{"compound": "fluorite-type CoSi2", "space_group": "Fm-3m", "system": "at 10 GPa", "method": "DFT-r2SCAN", "lattice parameter a [Å]": 5.233, "ρ_calc [g/cm3]": 5.334, "average nearest-neighbour interatomic distance [Å]": 2.266, "minimum distance from Si to its nearest neighbors [Å]": 2.266, "maximum first-shell bond length around silicon [Å]": 2.266, "volumetric strain [%]": -4.454, "expt.": "CoSi2 (Fm-3m) at ambient pressure: density 4.9 g/cm³ (300 K); CoSi2 (fluorite, Fm-3m) at ambient pressure: a = 5.36 Å (298 K)"}
{"compound": "Li2TaNbO6 (lithium tantalum niobium oxide)", "space_group": "R-3", "system": "at p = 8 GPa", "method": "DFT-PBE", "average volume per atom [Å³/atom]": 10.3}
{"compound": "ordered Mg0.5Zn0.5Cl2", "space_group": "C2/m", "system": "ε_biax = -0.8% in the (100) plane", "method": "PBE+D3(BJ)", "strain energy [meV atom⁻¹]": 0.810, "average of the two in-plane principal stresses (tension taken as positive) [GPa]": -0.754}
{"compound": "HfO2 (hafnium oxide)", "system": "2D sheet, under an in-plane biaxial strain of -1.2%", "method": "DFT-PBEsol", "strain energy [meV atom⁻¹]": 5.738, "average in-plane stress σ2D (+ tensile, − compressive) [N/m]": -2.608}
{"compound": "15R-ZnS", "space_group": "R3m", "method": "DFT-PBE", "minimum optical phonon frequency ω_min at the Γ point (imaginary modes negative) [cm^-1]": 42.62, "average high-frequency dielectric constant": 5.893, "static refractive index n(0) averaged over directions": 2.428, "ne − no": 0.008, "expt.": "ZnS (sphalerite, F-43m): electronic permittivity 5.2, refractive index 2.37 (at 589 nm, mineral); ZnS (wurtzite, P63mc): size of the birefringence 0.004 (single crystal, at 1400 nm)"}
{"compound": "Na3Cl2I", "space_group": "P-3m1", "system": "+2.4% biaxial strain in the (0001) plane", "method": "PET-MAD-S 1.6 (machine-learned potential)", "strain energy [meV atom⁻¹]": 3.488, "average of the two in-plane principal stresses (tension taken as positive) [GPa]": 0.878}
{"compound": "NbW3 intermetallic", "space_group": "Cmmm", "system": "ε_biax = +3% in the (001) plane", "method": "DFT-PBEsol", "average volume per atom [Å³/atom]": 16.6}
{"compound": "PtAg3 intermetallic", "space_group": "Pm-3m", "system": "ε_biax = +1.5% in the (001) plane", "method": "SevenNet-l3i5 (machine-learned potential)", "remark": "without LO-TO splitting", "highest optical phonon frequency at Γ [cm^-1]": 165}